At the HSE level, an interfacial As dangling bond backed by three Ga, with F added, in HfO₂/GaAs(110) (lower GaAs (110) face against HfO₂, interface 2, 1.1 Å into GaAs) (remark: one site in one model; the site was built around H, so may be tight; a lower structure may be missing; the passivant also bonds to other atoms; a nearby site is lower; a lower state of another sort isn't counted; not checked against measurements) shows a binding energy (positive if bound) relative to a free F atom (charge 0 before and after) of 3.02 eV.
According to r2SCAN on r2SCAN+rVV10 geometries, one H2 molecule in amorphous-phase CaMgSi₂O₆ (remark: not checked against measurements; a learned potential made the glass; in some cells a lower path may be missing, or one of the path's saddles is unconfirmed, so the barrier may be too low) has a barrier to permeation (highest point of the easiest path through the glass, relative to the free gas, median over 5 cells) of 1.04 eV and a barrier to diffusion (highest point of the easiest path through the glass, relative to the lowest site, median over 5 cells) of 0.95 eV.
At the ωB97M-V//ωB97X-D3(BJ) level, the Cr(CO)₃(NH₃)⁺ + CO dissociation channel of isolated Cr(CO)₄(NH₃)⁺ (remark: not checked against measurements; far from the other functionals; the double hybrid and the other functionals disagree; a ground state's spin is unsure) shows a dissociation energy at 0 K of 0.50 eV.
At the r2SCAN with half a core hole level, an O atom (neighbours Ga at 1.85 Å (which has 4 O), Ga at 1.92 Å (4 O), In at 2.11 Å (5 O); 2.26 Å from the defect) at an O vacancy (charge +2; the missing O was bonded to 1 In and 2 Ga; nearest metals Ga at 2.0 Å, Ga at 2.3 Å, In at 2.5 Å, Ga at 2.9 Å and Ga at 3.1 Å) in amorphous In-Ga oxide (In:Ga = 1:2) (remark: such values missed their lab check; a learned potential made the glass) shows a shift of the onset of the O K-edge absorption (relative to the same atom without the defect) of 0.32 eV and a shift of the centroid of the O K-edge absorption (relative to the same atom without the defect) of -0.60 eV.
At the r²SCAN level, a Ga atom (bonded to 4 O at 1.84 to 1.87 Å) in amorphous mixed oxide of indium, gallium and zinc in the atomic proportions 1:3:6 (pristine, quenched model 7) (remark: such values missed their lab check; a learned potential made the glass) shows a quadrupole coupling C_Q of ⁷¹Ga of 15.4 MHz and a field-gradient asymmetry η of 0.30.
According to r²SCAN, beryllium at the silicon position in zircon-type ZrSiO₄ has a Bader charge of the Be atom (defect charge 0) of 1.76 e and a Bader charge of the Be atom (defect charge -2) of 1.76 e.
At the DD-PBE0 level, interstitial H in amorphous In-Sn oxide (In:Sn = 5:1) (155-atom sample no. 6, Fermi level at the conduction band minimum, against ½H2) (remark: a learned potential made the glass; not checked against measurements; includes a lasting rearrangement of the glass) shows a formation energy at the most stable site (charge -1, as a hydroxyl beside two trapped electrons) of 0.67 eV.
According to r2SCAN+rVV10//rev-vdW-DF2, the Si₂H₆* → 2 SiH₃* step on the Si-terminated Mo₃Si(110) surface at a precoverage of 3.7 PF₃ per nm² (periodic surface cell of 1.35 square nanometres) (remark: the same calculation in rev-vdW-DF2 missed its lab check on clean surfaces' barriers; the layer rearranges into a higher form than its reference, and a lower one may exist; the saddle is mainly another motion than the bond's breaking) has an activation barrier from the adsorbed reactant of 0.15 eV, a reverse activation barrier from the separately adsorbed products of 0.74 eV and an energy of the transition state relative to the gas-phase reactant of -0.90 eV.
According to binary-encounter-Bethe (BEB) theory on Hartree-Fock orbitals with an ωB97M-V threshold, gaseous CoH(iPr-amd) (name: (N,N'-diisopropylacetamidinato)hydridocobalt) (remark: not checked against measurements; its ionization threshold is unsure) has an electron-impact ionization rate coefficient (Maxwellian electrons, kT = 2 eV) of 6.3e-16 m³/s, an electron-impact ionization rate coefficient (Maxwellian electrons, kT = 3 eV) of 4.8e-15 m³/s, an electron-impact ionization rate coefficient (Maxwellian electrons, kT = 5 eV) of 3.1e-14 m³/s and an electron-impact ionization rate coefficient (Maxwellian electrons, kT = 10 eV) of 1.7e-13 m³/s.
At the DD-RSH-CAM level, strontium at the zinc position in cubic ordered Mg₀.₁₂₅Zn₀.₈₇₅Se (space group F4̄3m) (atomically ordered alloy, substitution at the 4b Wyckoff site, 4 neighbouring Se atoms, average site–Se distance 2.47 Å) shows a distance from the Sr atom to its nearest neighbour, Se (charge +2) of 2.85 Å, a displacement of the Sr atom from the lattice site (charge +2) of 1.69 Å, a distance from the Sr atom to its nearest neighbour, Se (charge 0) of 2.84 Å and a displacement of the Sr atom from the lattice site (charge 0) of 0.03 Å.
At the LDA on r2SCAN+rVV10 geometries level, the Ti(0001)/w-ZnO(0001)/Ti(0001) junction in short circuit (thickness 8 cation planes, hcp Ti electrodes strained to the film's lattice, monodomain) (remark: not checked against measurements; an electrode reconstructed; an interface reacted; carriers spilled into the film in r2SCAN+rVV10, so barriers and fields reflect a pinned band edge, not the interface) shows an out-of-plane electric field in the film (negative if it opposes the polarization) of 2.8 MV/cm.
According to HSE, zirconium at the magnesium position in B1 MgO (charge +1, spin 1/2, about D4h symmetry, nucleus: Mg with 6 O at 2.07 to 2.14 Å, 3.02 Å from the atom with the most spin, mean of 4 alike) (remark: the isotropic part lacks core polarization) has a principal ²⁵Mg hyperfine value (smallest in size) of 0.31 MHz, a principal ²⁵Mg hyperfine value (middle in size) of 0.82 MHz and a principal ²⁵Mg hyperfine value (largest in size) of 0.83 MHz.
According to rev-vdW-DF2, the reaction Ru(EtCp)(dmpd)* → Ru(EtCp)* + dmpd* on Ru(10-15) precovered with 5.9 NH per nm² (1.69 nm² cell, dmpd: 2,4-dimethylpentadienyl) (remark: this method missed its lab check on clean surfaces' barriers; the layer rearranges into a higher form than its reference, and a lower one may exist; the search may have missed a lower arrangement of the layer) has an activation barrier from the adsorbed reactant of 0.76 eV and an energy of the transition state relative to the gas-phase reactant of -1.28 eV.
At the GGA-PBEsol level, wurtzite ZnO alloyed with Cd at 25% of the cation sites ((0001) thin film, in-plane biaxial strain +1%, one Zn₃₆Cd₁₂O₄₈ quasirandom supercell, homogeneous ferroelectric switching along the path through the planar h-BN-like configuration) (remark: the same calculation in r2SCAN+rVV10 missed its lab check; real films switch at far lower fields) shows an intrinsic coercive field from the path's steepest slope (forward) of 21.7 MV/cm and an intrinsic coercive field from the path's steepest slope (backward) of 21.9 MV/cm.
At the PBEsol on r2SCAN+rVV10 geometries level, a free-standing (112̄0) film of 8 cation layers cut from hexagonal (P-3m1) La₂O₃ (indexing cell 3.9 Å × 3.9 Å × 6.1 Å, HF uptake of 2 per 41 Å² per side) (remark: not checked against measurements; sensitive to the arrangement of H) shows a magnitude of the difference between its faces' vacuum levels of 0.01 eV.
At the transition-state theory with Eckart tunneling on PBE0-D3(BJ)//ωB97X-D3(BJ) level, the gas-phase reaction MoH2Cp2 + Si(NH2)4 → MoH2(NH2)Cp + Si(NH2)3(cyclo[CHCHCHCHCH]) (second reactant: a molecular model of an amino group; surface modeled: silicon nitride) (remark: not checked against measurements; another of the model's groups binds in the highest saddle, which may lie too low; a lower saddle may exist) shows a log10 of the rate constant in cm³ molecule⁻¹ s⁻¹ (100 °C, high-pressure limit) of -49.0, a log10 of the rate constant in cm³ molecule⁻¹ s⁻¹ (200 °C, high-pressure limit) of -42.0, a log10 of the rate constant in cm³ molecule⁻¹ s⁻¹ (300 °C, high-pressure limit) of -37.4 and a log10 of the rate constant in cm³ molecule⁻¹ s⁻¹ (400 °C, high-pressure limit) of -34.2.
According to r²SCAN, the Σ11 (332)[1-10] symmetric tilt grain boundary in bcc Mo (strained perpendicular to the boundary plane at 0 K, in-plane lattice constants frozen, 38-site cell, smallest lateral dimension 4.5 Å, interboundary distance 13 Å, ENCUT 450 eV, strain from the clean-bicrystal length) has a distance between the Mo-Mo neighbours that the load stretches most (at 0% strain) of 2.54 Å and a radius of the largest void, to the nearest nucleus (at 0% strain) of 2.0 Å.
At the ωB97M-V/SMD//B3LYP-D4 with no outer waters level, the dication [Sc(HSO₄)(H₂O)₆]²⁺ in water (capped octahedral, singlet, ligand bound by 1 sulfuryl O, protonated at sulfuryl O; ligand, in any protonation state: sulfate) shows a HOMO energy of -11.236 eV, a LUMO energy (may be a diffuse state) of 0.276 eV, a continuum solvation energy of -1138.5 kJ/mol and a dipole moment (about the center of mass) of 30.38 D.
According to r²SCAN, a Ga atom (bonded to 4 O; 3.92 Å from the defect) at interstitial H (charge -1; as a hydroxyl; nearest metals Ga at 2.3 Å, Ga at 2.6 Å, Zn at 2.6 Å, Ga at 2.7 Å and In at 2.9 Å) in amorphous mixed oxide of indium, gallium and zinc in the atomic proportions 3:2:1 (remark: not checked against measurements; a learned potential made the glass; it may ionize in a larger cell; metals trap two of the electrons, and in HSE06 such forms are almost never as stable as charge +1; without the cell's charged background, about 0.2 eV higher per unit of positive charge; with the core hole its sign may differ) has an initial-state Ga 1s binding-energy shift (relative to its element's mean in the defect-free film) of 0.34 eV and an initial-state Ga 1s binding-energy shift (relative to the same atom without the defect) of 0.08 eV.
According to HSE, a pair made of the hydrogen interstitial and indium at the hafnium position in monoclinic HfO₂ (spin state with total moment 1 μB for defect charge -1 and 0 μB for defect charge -2, metastable form of the defect at charge -2) (remark: one charge is never the lowest (negative U); the pair isn't bound at some charges; one charge would lose its carrier to a band) has a mass-weighted displacement ΔQ between the charge states (-1/-2) of 2.21 amu^½ Å and a largest displacement of an atom between the charge states (-1/-2) of 0.13 Å.
According to ωB97X-D3(BJ), the transition state of the gas-phase protolysis SiH3N(CH3)2 + CH3CH(CH3)OH → SiH2(N(CH3)2)(OCH(CH3)2) + H2 (singlet reaction channel) has a H-H distance (forming bond) of 1.15 Å and a H-H Mayer bond order (forming bond) of 0.38.
According to r²SCAN, a Ru atom (bonded to 9 Ru at 2.54 to 2.78 Å and 2 Al at 2.61 to 3.08 Å; in the electrode's outer plane) in a stack of amorphous Al₂O₃ layer contacted on both sides by Ru(0001) (remark: one small model of the interface; the stack has a lower, rebuilt form) has a Bader charge of Ru (ground state) of -0.30 e.
According to HISS, interstitial H near the HfO₂/InP(001) interface, the InP being In-terminated (0.5 Å into the amorphous HfO2 from interface 2, the lower cation-terminated (001) face of InP against HfO2, bonded to 1 H at charge +1, bonded to 1 Hf + 1 In at charge -1, Fermi level at the VBM of InP, against H2 molecules) (remark: one site in one model; not checked against measurements) has a formation energy (charge -1) of 2.03 eV.
At the HISS level, a pair made of magnesium at the silicon position and a carbon antisite on the silicon site in 4H-SiC (space group P6₃mc) (first defect on the hexagonal (h) and second on the cubic (k) Si site, net magnetic moment 3 μB when the charge is +1 and 2 μB when it is 0) (remark: the spin is unsure; such barriers missed their lab check, and real ones can be far lower) shows a classical capture barrier from the configuration-coordinate curves (hole capture at charge 0) of 0.01 eV and a Marcus capture barrier (hole capture at charge 0) of 0.00 eV.
At the rev-vdW-DF2 level, the dissociation of adsorbed O₂ into 2 O adatoms on Rh(211) at a Cp coverage of 1.7 nm⁻² (periodic surface cell of 1.78 square nanometres) (remark: this method missed its lab check on clean surfaces' barriers; the search may have missed a lower arrangement of the layer; the clean surface's value is doubtful; the clean surface's cell may differ in width) shows an energy of the transition state less that on the clean surface, both relative to the gas of -0.20 eV.
At the r2SCAN+rVV10 level, the reaction O-SiHCl2* + NH3 → O-SiCl2(NH2)* + H2 (co-reactant's ligand exchange; following O-H* + SiHCl3 → O-SiHCl2* + HCl; the grafted Si is bonded to one O of the surface) on (101) surface of α-cristobalite SiO₂ with 4.9 Q³ silanols per nm² (computational cell spanning 1.63 nm^2) (remark: charges from the smooth valence density) shows a Bader charge of the reacting O atom at the transition state of -1.46 e, a Bader charge of the reacting Si atom at the transition state of 3.01 e and a Bader charge of the reacting N atom at the transition state of -1.61 e.
According to RPBE ΔSCF on r2SCAN+rVV10 geometries, a C atom (in C4CoO4; bonded to O and Co, and to Co and Si of the surface) of reacted Co2(CO)8 (split into 2 × C4CoO4 (on Co and Si)) on bare CoSi2(111), ending in a Si-Co-Si trilayer (coverage 0.91 per nm²) (remark: not checked against measurements; other products may be lower) has a core-level C 1s binding-energy shift (relative to C bonded to O and Co in gaseous Co2(CO)8, a mean over 6 such atoms, after adding the adsorbate-free surface's work function) of -2.95 eV.
According to HSE06-D3(BJ)//r2SCAN+rVV10, the reaction O-H* + AlMe3 → O-AlMe2* + CH4 (first ligand exchange) on Si(111), with one OH on each top Si atom (1.15 nm² cell) (remark: its k-points omit Γ, so the gap may be too wide) has a theoretical gap of the thin slab with its surface states (before the step) of 1.74 eV, a highest occupied level of the slab (before the step, relative to vacuum) of -4.91 eV, a lowest unoccupied level of the slab (before the step, relative to vacuum) of -3.17 eV, a theoretical gap of the thin slab with its surface states (at the transition state) of 1.74 eV, a theoretical gap of the thin slab with its surface states (after the step, with any gaseous product gone) of 1.72 eV and a highest occupied level of the slab (after the step, with any gaseous product gone, relative to vacuum) of -5.29 eV.
At the GGA-PBEsol level, Pt diffusion along the coincidence interface of Rh(111) with Al-terminated α-Al₂O₃(0001) (3:1 surface unit cells, twist angle 30°, in-plane strain in Al₂O₃ of -2.2% and -2.2%) (remark: the same calculation in r2SCAN missed its lab check; an idealized interface; the cell's two interfaces act on each other across the thin layer) shows a segregation energy from its most stable site in bulk Rh (negative if bound) of 0.02 eV.
According to RPBE//r2SCAN+rVV10, the etch step (*N)2SiF2 + HF(g) → (*N)SiF3 + *NH (HF breaking the Si-N back bond; once the site has reacted with 1 HF) on NH₂/NH-terminated β-Si₃N₄(101̄0) (4.5 NH₂/nm², 4.5 NH/nm²) (lateral cell size: 1.32 nm²) (remark: not checked against measurements; other bonds change too) has a reaction energy (from the separated reactants to the product, at the best site found) of -0.79 eV.
At the optB88-vdW//rev-vdW-DF2 level, cleavage of SiH₃Cl* into SiH₂Cl* + H* on a TaSi₂(101̄2) slab terminated by Si and pre-covered by 7.9 CH₃O per nm² (periodic surface cell of 1.53 square nanometres) (remark: the same calculation in rev-vdW-DF2 missed its lab check on clean surfaces' barriers; the layer has a lower arrangement that the search missed; the saddle has no imaginary mode on a rigid slab; the surface itself rearranges; the search may have missed a lower arrangement of the layer; may include a further rebuilding of the surface; any barrier to entering the layer is left out; the saddle is mainly another motion than the bond's breaking) shows an energy of the transition state relative to the gas-phase reactant of -0.10 eV.
According to DD-PBE0 on HSE06 geometries, a pair made of silicon at the zirconium position and niobium at the zirconium position in monoclinic ZrO₂ (charge 0, spin 1/2, about C1 symmetry, nucleus: Si with 4 O at 1.64 to 1.72 Å, part of the defect, 3.8 Å from the atom with the most spin) (remark: the isotropic part lacks core polarization) has an isotropic ²⁹Si hyperfine coupling a of -3.49 MHz and an axial ²⁹Si hyperfine coupling b (A∥ = a + 2b) of -0.40 MHz.